Ti₂NbSi₆ [C222, No. 21] by GGA-PBE → V/N 14.4 Å^3/atom